Relaxed structures from a DFT study of an O vacancy near the interface of amorphous Al2O3 on ZnO(11-20)

They can include metastable forms and reference structures, such as a clean host or a free molecule. Learned potentials proposed many of the starting structures, and made any amorphous part.

A periodic cell (Al100O277Zn128, charge +1, net moment 1 μB), relaxed in HSE06:
505
Lattice="11.2082 10.4233 0 -11.2082 10.4233 0 0 0 24.4161" pbc="T T T"
Zn -3.671 13.131 0.245
Zn 7.535 13.132 0.246
O -7.265 7.176 0.496
O 3.944 7.167 0.498
O -1.542 1.752 0.572
Zn 3.832 5.162 0.598
O 7.553 10.05 0.588
O -3.66 10.053 0.583
Zn -1.668 10.214 0.576
Zn 9.547 10.217 0.581
O -1.567 12.175 0.57
Zn 3.834 15.595 0.611
O -3.652 4.606 0.716
O 1.859 4.635 0.739
O -3.653 15.032 0.71
O 1.859 15.071 0.739
Zn 1.853 2.628 0.774
O -1.742 7.295 0.818
Zn -3.585 7.936 0.806
Zn 1.993 7.921 0.764
Zn 7.623 7.935 0.81
O -9.21 9.832 0.815
O 1.998 9.82 0.797
O -7.432 12.517 0.819
O 3.773 12.516 0.834
Zn 1.85 13.06 0.769
O -1.74 17.725 0.817
Zn 1.996 18.359 0.77
Zn -1.898 5.261 0.915
Zn -7.463 10.508 0.91
Zn 3.74 10.506 0.912
Zn -1.899 15.687 0.906
Zn 4.824 7.812 2.25
O -4.505 12.511 2.199
O 6.711 12.508 2.212
Zn -0.875 12.957 2.242
Zn -0.871 2.531 2.255
O 4.72 4.656 2.277
Zn -4.57 5.204 2.262
O -4.531 7.208 2.345
O 6.68 7.209 2.35
Zn -6.384 7.817 2.253
O -6.349 9.806 2.329
O -0.836 9.783 2.329
O 4.867 9.803 2.318
O 10.376 9.787 2.338
Zn 1.023 10.414 2.332
Zn -4.494 10.559 2.293
Zn 6.72 10.556 2.299
O 4.723 15.082 2.286
Zn -4.575 15.627 2.254
O 1.031 1.984 2.379
O -0.812 4.533 2.362
O 1.114 7.188 2.416
Zn -0.74 7.826 2.417
Zn -10.18 10.417 2.353
O 1.027 12.406 2.369
Zn -6.346 13.11 2.383
Zn 4.872 13.113 2.386
O -0.812 14.96 2.355
O 1.116 17.617 2.421
Zn -0.739 18.253 2.417
Zn 1.027 5.233 2.458
Zn 1.025 15.663 2.459
O -1.739 1.969 3.933
O -3.632 4.597 3.933
Zn 3.862 5.232 3.946
O -7.305 7.214 3.905
O 3.904 7.211 3.9
O -3.611 9.796 3.896
O 7.607 9.796 3.905
Zn -1.745 10.412 3.948
Zn 3.891 10.412 3.932
O -7.318 12.396 3.94
O -1.747 12.393 3.914
O 3.897 12.401 3.945
Zn 7.605 13.046 3.872
Zn -3.61 13.051 3.855
O -3.632 15.027 3.926
Zn 2.011 2.577 3.983
O 2.009 4.56 4
Zn -1.756 5.172 3.992
O -1.729 7.156 3.987
Zn -3.597 7.809 3.964
Zn 2.036 7.839 4.011
Zn 7.613 7.807 3.967
O -9.193 9.814 3.99
O 2.015 9.812 3.965
Zn -7.314 10.409 3.955
Zn 9.474 10.413 3.961
Zn 2.017 13.004 3.96
O 2.014 14.987 3.996
Zn -1.758 15.599 3.983
Zn 3.867 15.658 3.956
O -1.724 17.584 3.99
Zn 2.037 18.266 4.018
O 4.835 9.775 5.527
Zn -4.507 10.402 5.543
Zn 6.7 10.396 5.543
O -4.511 12.385 5.513
O 6.706 12.379 5.539
Zn -0.794 12.991 5.528
O 1.079 1.954 5.607
Zn -0.794 2.565 5.556
O -0.793 4.544 5.595
O 4.804 4.57 5.552
Zn -4.525 5.188 5.562
Zn 1.075 5.174 5.623
O -4.516 7.168 5.594
O 1.09 7.156 5.609
O 6.697 7.178 5.604
Zn -6.38 7.792 5.556
Zn -0.785 7.777 5.594
Zn 4.827 7.797 5.551
O -6.378 9.769 5.562
O -0.803 9.761 5.568
O 10.411 9.767 5.59
Zn -10.135 10.398 5.604
Zn 1.06 10.395 5.572
O 1.079 12.376 5.575
Zn -6.381 13.01 5.56
Zn 4.84 13.015 5.562
O -0.788 14.973 5.584
O 4.808 14.997 5.564
Zn -4.533 15.618 5.552
Zn 1.077 15.607 5.613
O 1.094 17.588 5.621
Zn -0.782 18.207 5.597
Zn 3.863 10.396 7.113
Zn -3.569 12.982 7.133
O -1.696 1.922 7.206
Zn 2.025 2.558 7.225
O -3.585 4.518 7.168
O 2.02 4.537 7.233
Zn -1.711 5.138 7.233
Zn 3.886 5.17 7.187
O -7.304 7.146 7.19
O -1.708 7.121 7.214
O 3.907 7.147 7.176
Zn -3.572 7.764 7.21
Zn 2.035 7.762 7.223
Zn 7.639 7.763 7.225
O -3.568 9.74 7.155
O 2.01 9.744 7.172
O 7.637 9.745 7.183
O -9.19 9.75 7.213
Zn -7.316 10.377 7.174
Zn -1.701 10.363 7.22
Zn 9.504 10.368 7.235
O -1.701 12.347 7.167
O -7.313 12.357 7.173
O 3.908 12.379 7.183
Zn 2.034 12.993 7.171
Zn 7.643 12.964 7.167
O -3.582 14.968 7.158
O 2.024 14.971 7.222
Zn -1.707 15.571 7.218
Zn 3.896 15.587 7.206
O -1.703 17.555 7.22
Zn 2.033 18.193 7.239
O 4.824 9.743 8.671
Zn -0.76 2.507 8.829
O 4.843 4.518 8.792
Zn -4.505 5.134 8.782
Zn -0.753 7.733 8.811
Zn -6.352 7.758 8.801
Zn 4.831 7.777 8.811
O -6.361 9.732 8.774
O -0.751 9.713 8.841
Zn -4.483 10.336 8.791
Zn 6.655 10.333 8.759
Zn -10.112 10.366 8.834
Zn 1.113 10.353 8.808
O -4.477 12.318 8.765
O 1.126 12.34 8.804
O 6.738 12.288 8.826
Zn -0.752 12.943 8.772
Zn -6.337 12.963 8.765
Zn 4.868 12.955 8.801
O -0.763 14.926 8.838
O 4.829 14.937 8.833
Zn -4.509 15.59 8.769
Zn -0.766 18.163 8.825
O 1.123 1.923 8.876
O -0.777 4.484 8.851
Zn 1.093 5.116 8.871
O -4.485 7.114 8.861
O 1.112 7.105 8.856
O 6.724 7.167 8.896
O 10.427 9.722 8.872
Zn 1.102 15.565 8.853
O 1.111 17.55 8.881
O -3.55 14.899 10.323
O -3.563 4.452 10.353
Zn 3.898 5.078 10.418
O 3.918 7.036 10.387
O -7.252 7.112 10.438
O -1.651 7.061 10.434
Zn 2.092 7.721 10.428
O -9.173 9.716 10.418
O -3.519 9.668 10.368
O 2.089 9.697 10.38
Zn 3.969 10.323 10.392
Zn -7.31 10.365 10.373
O -1.664 12.234 10.385
O -7.227 12.35 10.402
O 3.981 12.328 10.446
Zn -3.518 12.919 10.35
Zn 7.685 12.89 10.432
Zn 2.126 12.974 10.351
O -1.696 17.515 10.441
O -1.656 1.796 10.473
Zn 2.103 2.519 10.492
O 2.018 4.508 10.499
Zn -1.688 5.063 10.504
Zn -3.517 7.705 10.461
Zn 7.631 7.716 10.533
Zn -1.642 10.238 10.53
O 2.041 14.956 10.474
Zn -1.688 15.507 10.483
Zn 3.92 15.555 10.467
Zn 2.095 18.178 10.455
Zn 9.579 10.245 10.565
O 5.334 9.42 11.386
O -6.277 9.727 11.927
Zn -0.666 12.802 11.934
Zn -0.579 2.369 12.032
Zn -4.424 5.079 12.021
Zn 4.896 7.671 12.007
O -4.393 12.246 12.049
O 1.225 12.229 11.988
Zn -4.395 15.455 12.019
O -0.685 4.344 12.088
Zn -0.728 7.617 12.078
Zn -6.334 7.737 12.074
Zn -4.384 10.212 12.077
Zn 1.241 10.222 12.082
O 6.753 12.248 12.127
Zn -6.314 12.889 12.072
Zn 4.854 12.909 12.129
O -0.672 14.771 12.066
O -6.302 14.907 12.078
O 4.885 14.941 12.141
Zn -0.747 18.044 12.077
O 1.301 1.78 12.16
Zn 1.163 5.086 12.233
O 1.246 7.179 12.237
O -0.646 9.609 12.195
Zn -10.008 10.235 12.168
Zn 1.144 15.573 12.184
O 1.216 17.6 12.235
O -0.711 20.024 12.218
O 6.78 6.997 12.263
O -4.468 7.07 12.25
Zn 6.487 10.276 12.561
O -3.191 4.153 13.143
O -3.152 14.528 13.128
O -1.956 6.524 13.223
O -3.085 9.265 13.183
O 8.033 9.253 13.156
O -8.536 9.411 13.229
O 2.774 9.438 13.188
O -1.937 16.922 13.234
O 2.459 14.648 13.341
O 2.478 4.162 13.395
O 3.788 6.764 13.386
O -1.858 11.946 13.418
O -7.47 12.016 13.389
O 9.294 11.963 13.433
O 3.591 12.101 13.433
Al -3.419 12.853 13.431
Al 2.053 12.932 13.419
O 3.754 17.226 13.426
Al 2.353 7.773 13.538
Al -7.038 10.312 13.51
Al 7.771 12.903 13.463
Al 4.021 5.004 13.579
Al 7.887 7.535 13.592
Al -3.331 7.57 13.568
Al -1.511 15.231 13.648
Al 2.281 18.187 13.595
Al -1.535 4.833 13.654
Al 3.989 15.474 13.663
Al 2.189 2.389 13.768
Al -1.558 9.954 13.888
Al 9.551 9.953 13.908
Al 3.723 10.532 14.206
O 0.24 5.546 14.34
O 0.576 2.866 14.369
O -5.638 9.983 14.448
O 5.443 10.185 14.382
O 0.645 13.289 14.374
O 0.225 15.948 14.363
O -0.144 0.257 14.618
O -0.021 10.713 14.6
O -1.171 8.374 14.826
O -4.385 12.417 14.824
Al -0.77 12.388 14.843
O -6.277 14.638 14.848
O -1.33 18.768 14.83
Al -0.815 1.951 14.853
O 6.8 12.466 14.854
O 4.891 14.608 14.894
O -1.685 3.715 15.08
Al 0.002 7.074 15.14
O 1.441 8.135 15.07
O -1.65 14.1 15.067
Al -0.113 17.486 15.125
O 1.311 18.545 15.073
Al 1.289 4.338 15.299
O 7.484 7.322 15.327
O -3.627 7.373 15.331
Al -4.38 10.683 15.378
Al 6.755 10.757 15.423
Al 1.297 14.754 15.36
O -2.604 10.38 15.515
O 8.498 10.396 15.509
O 2.746 5.545 15.71
Al 1.026 9.838 15.699
Al -10.246 9.856 15.713
O 2.619 10.71 15.656
O -8.812 10.792 15.735
O 2.778 15.969 15.667
O 2.526 2.983 15.768
Al -5.041 13.639 15.945
Al 6.156 13.682 15.975
O 2.442 13.449 16.07
Al 3.792 4.15 16.248
O -4.349 4.895 16.264
O -6.201 7.701 16.332
O 4.959 7.744 16.334
Al -2.162 7.859 16.252
Al 3.775 14.566 16.323
O -4.34 15.281 16.253
Al -2.273 18.221 16.279
Al 6.276 6.521 16.437
Al -4.831 6.582 16.418
O -1.103 1.821 16.605
O -0.864 6.684 16.62
O -1.028 12.252 16.603
O -0.935 17.096 16.632
Al -1.242 3.58 16.787
Al -1.246 14.005 16.79
O 0.359 4.37 16.866
Al -8.045 11.931 16.853
O -6.548 13.11 16.922
O 4.686 13.081 16.949
O 0.319 14.836 16.876
Al 3.434 6.739 16.982
Al 3.172 11.994 16.961
Al 3.463 17.161 16.976
O -4.84 10.488 17.058
O 6.286 10.53 17.08
Al -1.717 10.635 17.087
Al 9.423 10.607 17.083
O -0.047 9.76 17.194
O -0.145 20.163 17.205
O -3.923 13.171 17.345
O 7.279 13.207 17.368
O 4.564 5.385 17.456
O 4.513 15.78 17.512
Al -6.167 9.131 17.617
O 1.728 6.824 17.718
O -2.422 8.812 17.692
O 8.668 8.812 17.665
Al 5.004 9.118 17.671
O 1.739 17.231 17.71
O -7.252 10.501 17.834
Al -3.782 4.611 17.929
O 3.895 10.479 17.87
Al -3.791 14.997 17.913
Al 0.183 5.909 17.975
O -3.978 6.614 18.002
Al 0.172 16.352 17.977
O -4.021 17.018 17.996
O -2.01 4.461 18.141
O -2.03 14.861 18.145
Al -4.168 11.685 18.221
Al 7.013 11.719 18.239
O -7.337 7.911 18.385
O 3.87 7.879 18.424
O -9.043 12.037 18.435
O 2.136 12.01 18.493
O -2.512 11.177 18.607
O 8.656 11.169 18.617
O 2.784 4.17 18.866
Al -3.584 8.116 18.866
Al 7.575 8.096 18.87
Al -0.112 9.031 18.851
O 2.784 14.567 18.936
Al -0.099 19.475 18.856
Al 4.506 4.504 19.029
Al 1.33 3.061 19.106
O -0.514 7.309 19.121
Al 2.344 7.647 19.15
O -5.046 9.11 19.127
O 6.133 9.115 19.149
Al 1.319 13.491 19.144
Al 4.502 14.938 19.083
O -0.522 17.753 19.113
Al 2.356 18.082 19.128
Al -8.362 10.569 19.176
Al 2.817 10.55 19.24
O -4.951 14.594 19.224
O 6.264 14.624 19.247
O -0.341 2.401 19.349
O 1.624 9.236 19.314
O -9.569 9.257 19.278
O 0.393 4.756 19.394
O -0.344 12.827 19.365
O 0.379 15.189 19.396
Al -1.234 3.963 19.733
Al -1.243 14.388 19.735
O -4.906 11.899 19.904
O 6.282 11.92 19.924
Al -1.517 11.7 20.086
Al 9.686 11.701 20.073
O -0.818 9.961 20.18
O 10.389 9.968 20.181
O -2.561 2.794 20.291
O -2.562 13.211 20.302
Al -5.473 10.261 20.431
O 2.177 6.641 20.49
O -3.04 7.748 20.49
O 8.15 7.742 20.486
Al 5.732 10.274 20.455
Al -4.234 13.561 20.507
Al 6.98 13.578 20.52
O 2.184 17.078 20.478
Al -1.403 6.967 20.643
O -7.277 10.31 20.633
Al -1.41 17.4 20.634
Al 2.333 4.813 20.676
O 3.929 10.306 20.664
Al 2.334 15.242 20.7
O 4.196 4.743 20.773
O 4.196 15.171 20.819
O 1.77 3.054 20.873
O -1.727 5.24 20.894
O 1.741 13.489 20.914
O -1.737 15.674 20.887
O -4.321 4.387 21.811
O -0.17 7.646 21.759
O -4.564 9.656 21.82
O 6.651 9.661 21.831
O -4.328 14.805 21.791
O -0.174 18.076 21.752
Al -0.328 9.932 21.945
Al -0.328 20.369 21.945
O -1.064 1.191 21.953
O -9.819 10.59 22.009
O 1.39 10.581 22.007
O -1.069 11.6 21.96
Al 5.291 5.082 22.094
O -5.741 6.845 22.14
O 5.463 6.842 22.134
Al 1.606 7.104 22.14
Al -4.102 7.791 22.102
Al 7.101 7.789 22.104
Al 5.301 15.51 22.126
Al 1.607 17.549 22.127
Al 1.652 1.968 22.195
Al 1.645 12.38 22.216
Al -8.058 10.122 22.314
Al 3.143 10.111 22.34
O 1.835 5.284 22.366
O 1.837 15.735 22.376
Al -2.545 4.949 22.492
O -8.263 8.288 22.511
O 2.94 8.275 22.523
Al -2.552 15.377 22.482
O -7.898 12 22.697
O 3.304 11.994 22.717
O -2.724 6.794 22.764
O -2.727 17.221 22.763
O -2.411 3.312 23.096
O -2.402 13.747 23.093
Al -1.083 2.274 23.36
Al -6.625 7.932 23.39
Al 4.583 7.922 23.394
O -1.043 9.232 23.426
Al -1.089 12.692 23.361
O -1.048 19.665 23.421
O 0.681 2.742 23.492
Al -0.985 7.376 23.539
O 0.674 13.133 23.513
O -6.577 14.592 23.483
O 4.639 14.59 23.509
Al -0.989 17.809 23.534
O -0.9 5.333 23.582
O -6.687 9.817 23.556
O 4.521 9.807 23.564
Al -4.845 10.166 23.59
Al 6.363 10.161 23.601
O -5.079 11.999 23.617
O 6.125 11.994 23.632
O -0.893 15.772 23.58
Al -6.649 12.817 23.652
Al 4.556 12.815 23.668
Al 0.848 5.119 23.77
O 6.392 8.249 23.788
O -4.814 8.256 23.785
Al 0.852 15.588 23.782
O 0.874 7.006 23.901
O 0.875 17.461 23.899
